Relaxed structures from a DFT study of Fe on Al's site at the Sb core of the 30° Shockley partial in AlSb (F-43m)

They can include metastable forms and reference structures, such as a clean host or a free molecule. Learned potentials proposed many of the starting structures, and made any amorphous part.

The defect in the perfect supercell (Al287FeSb288, charge -1, net moment 4 μB), relaxed in r2SCAN:
576
Lattice="22.7057 -21.4071 0 22.7057 21.4071 0 0 0 17.4789" pbc="T T T"
Sb 22.703 -18.733 0
Al 25.225 -17.84 0
Sb 17.659 -15.164 0
Sb 25.227 -15.164 0
Al 20.181 -14.271 0
Al 27.75 -14.27 0
Sb 12.614 -11.595 0
Sb 20.182 -11.595 0
Sb 27.752 -11.596 -0.001
Al 15.137 -10.702 0
Al 22.706 -10.704 0
Sb 15.137 -8.026 0
Sb 22.705 -8.028 0
Sb 30.266 -8.026 0.005
Al 10.09 -7.135 0
Al 17.66 -7.134 0
Al 25.23 -7.137 -0.001
Sb 10.09 -4.459 0
Sb 17.66 -4.458 0
Sb 25.231 -4.461 -0.001
Al 5.041 -3.568 0
Al 12.613 -3.566 0
Al 20.184 -3.567 0
Sb 5.044 -0.892 0
Sb 12.614 -0.89 0
Sb 20.184 -0.892 0
Sb 27.755 -0.895 -0.001
Sb 35.314 -0.888 0.005
Sb 42.884 -0.897 -0.001
Al 7.566 0.002 0
Al 15.137 0.004 0
Al 22.708 -0.001 -0.001
Sb 7.569 2.678 0
Sb 15.138 2.678 -0.001
Sb 22.707 2.675 -0.001
Sb 30.276 2.673 -0.001
Sb 37.842 2.673 0
Al 10.092 3.574 0
Al 17.661 3.572 -0.001
Al 25.23 3.567 -0.001
Al 32.798 3.567 -0.001
Al 40.363 3.566 0
Sb 10.094 6.247 -0.001
Sb 25.229 6.243 0
Sb 32.797 6.244 0
Al 20.182 7.139 0
Al 27.752 7.135 0
Al 35.319 7.135 0
Sb 27.751 9.811 0
Al 15.149 10.734 0.01
Al 22.701 10.704 0
Al 30.273 10.704 0
Sb 30.273 13.38 0
Al 17.634 14.249 0.009
Al 25.224 14.27 0
Sb 25.225 16.947 0
Al 22.699 21.404 0
Al 21.441 -17.841 2.185
Sb 21.443 -15.164 2.185
Sb 29.014 -15.162 2.184
Al 16.397 -14.271 2.185
Al 23.966 -14.272 2.185
Sb 16.398 -11.595 2.185
Sb 23.967 -11.596 2.185
Sb 31.54 -11.592 2.182
Al 11.352 -10.703 2.185
Al 18.921 -10.702 2.185
Al 26.491 -10.704 2.184
Sb 11.352 -8.027 2.185
Sb 18.921 -8.026 2.185
Sb 26.486 -8.028 2.187
Sb 34.064 -8.023 2.169
Al 36.602 -7.153 2.151
Al 13.875 -7.134 2.185
Al 21.445 -7.135 2.185
Al 29.01 -7.138 2.187
Sb 6.305 -4.459 2.185
Sb 13.875 -4.458 2.185
Sb 21.446 -4.46 2.184
Sb 29.017 -4.461 2.184
Sb 36.577 -4.469 2.169
Al 8.827 -3.567 2.185
Al 16.398 -3.566 2.185
Al 23.97 -3.569 2.184
Al 31.546 -3.576 2.175
Al 39.098 -3.579 2.175
Sb 1.259 -0.893 2.184
Sb 8.829 -0.891 2.185
Sb 16.399 -0.89 2.185
Sb 23.969 -0.893 2.184
Sb 31.537 -0.897 2.184
Sb 39.101 -0.899 2.182
Al 3.781 0 2.185
Al 11.352 0.003 2.185
Al 18.923 0.001 2.184
Al 26.494 -0.003 2.183
Al 34.059 0.001 2.186
Al 41.621 -0.005 2.183
Sb 3.783 2.676 2.185
Sb 11.353 2.678 2.184
Sb 18.922 2.676 2.184
Sb 26.492 2.674 2.184
Sb 34.057 2.678 2.187
Sb 41.625 2.673 2.185
Al 6.306 3.57 2.185
Al 13.876 3.574 2.184
Al 21.446 3.569 2.184
Al 29.015 3.565 2.184
Al 36.581 3.565 2.184
Sb 13.876 6.247 2.181
Sb 21.445 6.244 2.184
Sb 29.014 6.242 2.185
Sb 36.581 6.243 2.185
Al 8.832 7.141 2.183
Al 16.402 7.134 2.187
Al 23.967 7.136 2.185
Al 31.536 7.135 2.185
Sb 16.403 9.802 2.186
Sb 23.967 9.811 2.184
Sb 31.536 9.812 2.185
Al 11.361 10.711 2.175
Al 18.92 10.704 2.186
Al 26.489 10.703 2.185
Sb 18.93 13.378 2.186
Sb 26.489 13.379 2.185
Al 21.445 14.269 2.188
Al 29.011 14.272 2.185
Sb 21.44 16.946 2.182
Al 23.96 17.837 2.184
Sb 22.704 -18.732 4.37
Al 25.226 -17.839 4.37
Sb 17.659 -15.164 4.37
Sb 25.228 -15.163 4.37
Al 20.181 -14.271 4.37
Al 27.752 -14.27 4.369
Sb 12.614 -11.595 4.37
Sb 20.182 -11.595 4.37
Sb 27.754 -11.595 4.369
Al 15.136 -10.702 4.37
Al 22.706 -10.703 4.37
Al 30.28 -10.702 4.367
Sb 15.136 -8.026 4.37
Sb 22.705 -8.027 4.371
Sb 30.28 -8.027 4.367
Al 10.091 -7.135 4.37
Al 17.659 -7.134 4.369
Al 25.229 -7.136 4.372
Al 32.81 -7.141 4.358
Sb 10.09 -4.459 4.37
Sb 17.66 -4.458 4.37
Sb 25.231 -4.46 4.369
Sb 32.801 -4.464 4.366
Sb 40.362 -4.463 4.366
Al 5.042 -3.568 4.37
Al 12.613 -3.566 4.37
Al 20.184 -3.568 4.369
Al 27.757 -3.571 4.368
Al 35.329 -3.579 4.358
Sb 5.044 -0.892 4.37
Sb 12.614 -0.89 4.37
Sb 20.184 -0.892 4.369
Sb 27.753 -0.894 4.369
Sb 35.32 -0.899 4.367
Sb 42.886 -0.894 4.369
Al 7.567 0.002 4.37
Al 15.137 0.003 4.369
Al 22.708 -0.001 4.369
Al 30.279 -0.005 4.368
Al 37.842 -0.006 4.367
Sb 7.569 2.677 4.37
Sb 15.137 2.678 4.369
Sb 22.707 2.675 4.369
Sb 30.275 2.673 4.37
Sb 37.842 2.672 4.369
Al 10.092 3.572 4.369
Al 17.662 3.567 4.371
Al 25.231 3.567 4.369
Al 32.798 3.568 4.372
Al 40.363 3.566 4.369
Sb 10.093 6.246 4.369
Sb 17.663 6.24 4.372
Sb 25.23 6.243 4.369
Sb 32.797 6.244 4.371
Al 12.617 7.142 4.368
Al 20.184 7.136 4.37
Al 27.752 7.135 4.37
Al 35.32 7.135 4.37
Sb 12.616 9.815 4.366
Sb 20.185 9.81 4.37
Sb 27.752 9.811 4.37
Al 15.142 10.705 4.365
Al 22.706 10.703 4.37
Al 30.274 10.704 4.37
Sb 15.135 13.38 4.362
Sb 22.71 13.379 4.372
Sb 30.275 13.38 4.369
Al 17.659 14.266 4.365
Al 25.229 14.271 4.372
Sb 25.226 16.947 4.37
Al 20.177 17.834 4.368
Al 22.701 21.405 4.37
Al 21.442 -17.84 6.555
Sb 21.443 -15.163 6.554
Sb 29.014 -15.162 6.554
Al 16.397 -14.271 6.554
Al 23.966 -14.271 6.554
Sb 16.398 -11.594 6.554
Sb 23.968 -11.595 6.554
Sb 31.539 -11.593 6.554
Al 11.352 -10.703 6.555
Al 18.921 -10.702 6.554
Al 26.493 -10.703 6.554
Sb 11.352 -8.026 6.555
Sb 18.92 -8.026 6.554
Sb 26.494 -8.027 6.554
Sb 34.061 -8.027 6.553
Al 13.875 -7.134 6.554
Al 21.443 -7.135 6.554
Al 29.021 -7.138 6.553
Al 36.588 -7.141 6.552
Sb 6.305 -4.459 6.555
Sb 13.875 -4.458 6.555
Sb 21.445 -4.459 6.554
Sb 29.018 -4.461 6.553
Sb 36.581 -4.463 6.553
Al 8.828 -3.566 6.555
Al 16.398 -3.565 6.554
Al 23.97 -3.568 6.554
Al 31.545 -3.575 6.553
Al 39.104 -3.575 6.554
Sb 1.259 -0.893 6.555
Sb 8.829 -0.891 6.555
Sb 16.398 -0.89 6.555
Sb 23.968 -0.892 6.554
Sb 31.538 -0.897 6.553
Sb 39.102 -0.896 6.555
Al 3.781 0 6.555
Al 11.352 0.003 6.555
Al 18.923 -0.001 6.554
Al 26.493 -0.002 6.553
Al 34.063 -0.007 6.553
Al 41.624 -0.004 6.555
Sb 3.783 2.676 6.555
Sb 11.353 2.678 6.555
Sb 18.924 2.673 6.555
Sb 26.491 2.674 6.554
Sb 34.059 2.672 6.554
Sb 41.625 2.674 6.555
Al 6.307 3.57 6.555
Al 13.877 3.573 6.554
Al 21.447 3.567 6.554
Al 29.015 3.565 6.554
Al 36.581 3.565 6.555
Sb 13.877 6.247 6.554
Sb 21.447 6.242 6.554
Sb 29.013 6.242 6.554
Sb 36.581 6.242 6.555
Al 8.833 7.139 6.555
Al 16.401 7.139 6.554
Al 23.969 7.135 6.555
Al 31.535 7.137 6.555
Sb 16.399 9.813 6.554
Sb 23.97 9.81 6.555
Sb 31.535 9.813 6.555
Al 11.36 10.705 6.554
Al 18.922 10.703 6.554
Al 26.491 10.703 6.555
Sb 18.92 13.379 6.554
Sb 26.494 13.379 6.555
Al 21.441 14.269 6.554
Al 29.014 14.272 6.555
Sb 21.441 16.946 6.555
Al 23.962 17.837 6.555
Sb 22.704 -18.732 8.74
Al 25.226 -17.839 8.74
Sb 17.658 -15.164 8.739
Sb 25.228 -15.163 8.739
Al 20.181 -14.271 8.739
Al 27.752 -14.27 8.74
Sb 12.614 -11.595 8.739
Sb 20.182 -11.595 8.739
Sb 27.754 -11.595 8.74
Al 15.136 -10.702 8.739
Al 22.706 -10.703 8.739
Al 30.279 -10.703 8.742
Sb 15.136 -8.026 8.74
Sb 22.704 -8.027 8.738
Sb 30.28 -8.027 8.74
Al 10.091 -7.135 8.74
Al 17.659 -7.134 8.739
Al 25.229 -7.137 8.737
Al 32.81 -7.142 8.749
Sb 10.09 -4.459 8.74
Sb 17.66 -4.458 8.739
Sb 25.231 -4.46 8.738
Sb 32.801 -4.463 8.741
Sb 40.361 -4.463 8.743
Al 5.042 -3.568 8.74
Al 12.613 -3.565 8.74
Al 20.184 -3.567 8.74
Al 27.757 -3.571 8.739
Al 35.329 -3.579 8.749
Sb 5.044 -0.892 8.74
Sb 12.614 -0.89 8.74
Sb 20.184 -0.892 8.74
Sb 27.753 -0.894 8.738
Sb 35.32 -0.898 8.74
Sb 42.886 -0.895 8.741
Al 7.566 0.002 8.74
Al 15.137 0.004 8.74
Al 22.708 -0.001 8.739
Al 30.279 -0.005 8.739
Al 37.842 -0.006 8.742
Sb 7.569 2.677 8.74
Sb 15.137 2.679 8.74
Sb 22.707 2.675 8.74
Sb 30.275 2.673 8.739
Sb 37.842 2.673 8.74
Al 10.092 3.572 8.74
Al 17.662 3.567 8.738
Al 25.231 3.566 8.739
Al 32.797 3.568 8.737
Al 40.363 3.566 8.74
Sb 10.093 6.247 8.74
Sb 17.663 6.24 8.736
Sb 25.23 6.242 8.74
Sb 32.797 6.245 8.738
Al 12.617 7.142 8.741
Al 20.184 7.136 8.739
Al 27.752 7.135 8.74
Al 35.32 7.136 8.739
Sb 12.616 9.816 8.743
Sb 20.185 9.81 8.739
Sb 27.752 9.811 8.74
Al 15.142 10.706 8.743
Al 22.706 10.703 8.739
Al 30.274 10.705 8.74
Sb 15.133 13.381 8.743
Sb 22.71 13.379 8.737
Sb 30.274 13.381 8.741
Al 17.658 14.265 8.743
Al 25.229 14.27 8.739
Sb 25.226 16.947 8.741
Al 20.177 17.834 8.741
Al 22.701 21.405 8.74
Al 21.441 -17.841 10.925
Sb 21.442 -15.164 10.924
Sb 29.014 -15.162 10.925
Al 16.397 -14.271 10.924
Al 23.965 -14.272 10.924
Sb 16.398 -11.594 10.924
Sb 23.966 -11.596 10.924
Sb 31.54 -11.592 10.927
Al 11.352 -10.703 10.925
Al 18.921 -10.702 10.924
Al 26.491 -10.704 10.925
Sb 11.352 -8.026 10.925
Sb 18.921 -8.026 10.924
Sb 26.485 -8.028 10.921
Sb 34.065 -8.022 10.937
Al 13.875 -7.134 10.925
Al 21.445 -7.136 10.924
Al 29.01 -7.138 10.921
Sb 6.305 -4.459 10.925
Sb 13.875 -4.458 10.924
Sb 21.445 -4.46 10.924
Sb 29.016 -4.461 10.923
Sb 36.577 -4.469 10.936
Al 8.827 -3.566 10.924
Al 16.398 -3.565 10.924
Al 23.97 -3.57 10.924
Al 31.545 -3.576 10.932
Al 39.097 -3.579 10.934
Sb 1.259 -0.893 10.925
Sb 8.829 -0.891 10.925
Sb 16.399 -0.89 10.924
Sb 23.969 -0.893 10.924
Sb 31.537 -0.896 10.923
Sb 39.101 -0.899 10.927
Al 3.78 0 10.925
Al 11.352 0.004 10.925
Al 18.923 0.002 10.924
Al 26.494 -0.003 10.924
Al 34.059 0.002 10.922
Al 41.621 -0.005 10.926
Sb 3.783 2.676 10.925
Sb 11.353 2.678 10.925
Sb 18.922 2.676 10.925
Sb 26.492 2.674 10.924
Sb 34.057 2.679 10.921
Sb 41.625 2.673 10.925
Al 6.306 3.57 10.925
Al 13.876 3.574 10.926
Al 21.446 3.569 10.924
Al 29.015 3.565 10.924
Al 36.581 3.566 10.925
Sb 13.876 6.248 10.927
Sb 21.445 6.244 10.925
Sb 29.014 6.242 10.924
Sb 36.581 6.244 10.924
Al 8.832 7.142 10.926
Al 16.402 7.135 10.921
Al 23.968 7.136 10.924
Al 31.536 7.136 10.924
Sb 16.402 9.803 10.923
Sb 23.967 9.811 10.925
Sb 31.535 9.812 10.925
Al 11.361 10.712 10.934
Al 18.92 10.704 10.922
Al 26.489 10.703 10.925
Sb 18.929 13.378 10.922
Sb 26.489 13.379 10.925
Al 21.445 14.268 10.921
Al 29.01 14.272 10.925
Sb 21.439 16.945 10.927
Al 23.96 17.837 10.926
Al 36.604 -7.153 10.956
Sb 22.703 -18.733 13.109
Al 25.225 -17.84 13.109
Sb 17.659 -15.163 13.109
Sb 25.227 -15.164 13.109
Al 20.181 -14.271 13.109
Al 27.75 -14.27 13.109
Sb 12.614 -11.595 13.109
Sb 20.182 -11.595 13.109
Sb 27.752 -11.596 13.109
Al 15.137 -10.702 13.109
Al 22.705 -10.704 13.109
Al 30.276 -10.7 13.112
Sb 15.137 -8.026 13.109
Sb 22.705 -8.028 13.109
Sb 30.266 -8.026 13.102
Al 32.798 -7.152 13.137
Al 10.089 -7.135 13.109
Al 17.66 -7.134 13.109
Al 25.229 -7.137 13.109
Sb 10.09 -4.459 13.109
Sb 17.66 -4.458 13.109
Sb 25.231 -4.461 13.108
Sb 32.806 -4.468 13.108
Sb 40.355 -4.473 13.117
Al 5.041 -3.568 13.11
Al 12.613 -3.566 13.109
Al 20.184 -3.567 13.109
Al 27.757 -3.572 13.11
Al 35.334 -3.566 13.137
Sb 5.044 -0.892 13.11
Sb 12.614 -0.89 13.109
Sb 20.184 -0.892 13.109
Sb 27.755 -0.895 13.108
Sb 35.314 -0.888 13.102
Sb 42.884 -0.897 13.11
Al 7.566 0.002 13.109
Al 15.137 0.004 13.109
Al 22.708 -0.001 13.109
Al 30.28 -0.005 13.11
Al 37.838 -0.005 13.112
Sb 7.569 2.678 13.109
Sb 15.137 2.678 13.11
Sb 22.707 2.675 13.109
Sb 30.276 2.673 13.109
Sb 37.842 2.674 13.109
Al 10.092 3.574 13.11
Al 17.661 3.572 13.11
Al 25.231 3.567 13.109
Al 32.798 3.567 13.109
Al 40.363 3.566 13.11
Sb 10.094 6.248 13.11
Sb 17.66 6.245 13.11
Sb 25.23 6.243 13.109
Sb 32.797 6.244 13.109
Al 20.182 7.14 13.109
Al 27.752 7.135 13.109
Al 35.319 7.136 13.109
Al 12.616 7.154 13.112
Sb 12.622 9.824 13.117
Sb 20.18 9.813 13.111
Sb 27.751 9.811 13.11
Al 15.148 10.736 13.098
Al 22.701 10.703 13.109
Al 30.273 10.704 13.109
Sb 22.704 13.379 13.111
Sb 30.273 13.38 13.11
Al 17.632 14.25 13.098
Al 25.224 14.27 13.11
Sb 25.225 16.947 13.11
Al 20.165 17.831 13.112
Al 22.698 21.404 13.11
Sb 15.122 13.389 13.153
Al 21.441 -17.84 15.294
Sb 21.443 -15.164 15.294
Sb 29.011 -15.164 15.294
Al 16.397 -14.271 15.294
Al 23.966 -14.272 15.294
Sb 16.398 -11.594 15.294
Sb 23.966 -11.596 15.294
Sb 31.54 -11.595 15.294
Al 11.352 -10.703 15.294
Al 18.921 -10.703 15.294
Al 26.49 -10.704 15.294
Al 34.056 -10.664 15.293
Sb 11.352 -8.026 15.294
Sb 18.921 -8.026 15.294
Sb 26.489 -8.028 15.293
Sb 34.09 -8.005 15.292
Al 13.875 -7.134 15.294
Al 21.445 -7.136 15.294
Al 29.015 -7.14 15.293
Fe 36.575 -7.137 15.294
Sb 6.305 -4.459 15.294
Sb 13.875 -4.458 15.294
Sb 21.445 -4.46 15.294
Sb 29.019 -4.462 15.293
Sb 36.568 -4.504 15.292
Al 8.827 -3.566 15.294
Al 16.398 -3.566 15.294
Al 23.97 -3.57 15.293
Al 31.549 -3.578 15.293
Al 39.063 -3.582 15.293
Sb 1.258 -0.894 15.294
Sb 8.829 -0.891 15.294
Sb 16.399 -0.89 15.294
Sb 23.969 -0.893 15.293
Sb 31.539 -0.898 15.293
Sb 39.103 -0.899 15.294
Al 3.779 -0.001 15.294
Al 11.352 0.004 15.294
Al 18.923 0.001 15.294
Al 26.494 -0.003 15.293
Al 34.062 -0.002 15.293
Al 41.619 -0.003 15.294
Sb 3.782 2.675 15.294
Sb 11.354 2.678 15.294
Sb 18.923 2.676 15.294
Sb 26.492 2.674 15.293
Sb 34.058 2.676 15.294
Sb 41.626 2.675 15.294
Al 6.305 3.569 15.294
Al 13.876 3.576 15.294
Al 21.445 3.569 15.294
Al 29.015 3.566 15.293
Al 36.581 3.566 15.294
Sb 13.877 6.249 15.294
Sb 21.444 6.244 15.294
Sb 29.014 6.243 15.294
Sb 36.581 6.244 15.294
Al 8.829 7.14 15.294
Al 16.399 7.15 15.293
Al 23.967 7.136 15.294
Al 31.536 7.136 15.294
Sb 16.39 9.818 15.293
Sb 23.966 9.812 15.294
Sb 31.535 9.812 15.294
Al 18.91 10.71 15.294
Al 26.488 10.703 15.294
Sb 18.911 13.383 15.293
Sb 26.489 13.379 15.295
Al 21.43 14.267 15.293
Al 29.01 14.272 15.294
Sb 21.438 16.944 15.294
Al 23.958 17.836 15.295
Al 32.798 -7.152 17.447
Al 35.334 -3.567 17.447
Sb 15.124 13.387 17.434
Al 30.277 -10.7 17.475
Sb 32.806 -4.469 17.477
Sb 40.355 -4.473 17.47
Al 27.758 -3.572 17.476
Al 30.28 -0.005 17.476
Al 37.839 -0.006 17.476
Sb 17.66 6.245 17.476
Al 12.616 7.154 17.476
Sb 12.623 9.824 17.47
Sb 20.18 9.813 17.477
Sb 22.703 13.38 17.477
Al 20.165 17.831 17.477
